Computed values

Ga6TeSe2S3, sheet, +0.8% uniaxial strain along a shortest lattice vector by r2SCAN (remark: doubtful) => m_h* (harmonic average over directions) 2.592 m₀
ScGa2AlO6 (R3) by LDA => m_h* (harmonic average over directions) 2.159 m₀
Ca5CdO6 (Cm, no. 8), [100] axis strained uniaxially by -0.75% by PBE => m_h* (harmonic average over directions) 2.069 m₀
thallium lead iodide (Pm-3m, no. 221), at a pressure of 6 GPa by rVV10 => m_h* (harmonic average over directions) 0.039 m₀
WMo3S8 (P-6m2), +1.5% uniaxial strain along [11-20], other dimensions held by PBE+D3(BJ) => m_h* (harmonic average over directions) 0.686 m₀, strain energy 2.704 meV per atom, σ (uniaxial, tension positive) 3.430 GPa
AlLa3O6 (P3m1, no. 156) by PBEsol (remark: doubtful) => m_h* (harmonic average over directions) 5.657 m₀
WO3 (Pm-3m), -1% uniaxial strain along [110] by r2SCAN => m_h* (harmonic average over directions) 1.649 m₀, strain energy 1.123 meV per atom, σ (uniaxial, tension positive) -2.426 GPa
InGaS2, sheet by PBE+SOC (remark: doubtful) => m_h* (harmonic average over directions) 3.188 m₀